Calculated properties

At the r2SCAN level, Pd$_{2}$Ge (palladium germanide) (P6$_{3}$/mmc) shows an E$_{f}$ of -0.37 eV/atom.

According to PBEsol, InGaAlSb3 (Cm) (remark: doubtful: the gap is so narrow that the bands may be inverted) has a harmonic mean of the directional hole effective masses of 0.056 m0.

At the HISS level, TaTi6 (I4/mmm) shows a DOS within ~0.2 eV of E$_{F}$ of 1.122 states/eV per atom.

At the r2SCAN level, CrB3 (R-3m) shows an elastic stiffness coefficient c$_{33}$ of 335.9 GPa, an elastic stiffness coefficient c$_{44}$ of 232.6 GPa, a Poisson's ratio (Hill) of 0.199, a longitudinal sound speed in the polycrystalline material of 11.01 km s⁻¹, a polycrystalline transverse sound velocity of 6.747 km s⁻¹ and a Θ$_{D}$ (elastic) of 1113 K.

At the HSE06+D3(BJ) level, phenanthrene (C$_{14}$H$_{10}$) (under 2 GPa) shows a calculated minimum direct energy gap of 3.430 eV.

At the PBEsol level, LiSc$_{2}$OsO$_{6}$ (lithium scandium osmium oxide) (P2$_{1}$/c) ((001) biaxial strain, ε = +0.5%) shows an atomic volume of 10.4 Å^3/atom.

At the r2SCAN level, the Ti-Mo-Co compound TiMoCo (Imm2) shows an atomic volume of 13.9 Å^3/atom.

At the PET-MAD-S 1.6 (machine-learned potential) level, Cu$_{6}$Hf$_{2}$TiAs$_{6}$ (copper hafnium titanium arsenide) (P$\bar{3}$1m) shows an E$_{f}$ of -0.48 eV/atom.

At the r2SCAN+rVV10 level, SnSi3O6 (R3) (R3 order with 50% unlike pairs) shows a ρ of 4.034 g/cm³, an average nearest-neighbor distance of 1.823 angstrom, a unit-cell parameter a of 4.721 angstrom and a lattice parameter c of 38.26 angstrom.

At the PBEsol level, Li4MnVP3O12 (P1) shows a G$_{H}$ of 39.47 GPa, a Young's modulus E in the Hill approximation of 102.7 GPa, a maximum site-projected spin moment of 4.238 μ_B, a Poisson's ratio (Hill) of 0.301, a longitudinal sound speed in the polycrystalline material of 6.822 km s⁻¹ and a polycrystalline transverse sound velocity of 3.639 km s⁻¹.

At the r2SCAN level, Hg2MgSeTe2 (P3m1) (remark: doubtful: the gap is so narrow that the bands may be inverted) shows an electron effective mass of 0.03 m0.

According to MACE-MPA-0 (machine-learned potential), hexagonal Ca2AgCuAs2 (No. 187) has an atomic volume of 21.7 Å^3/atom.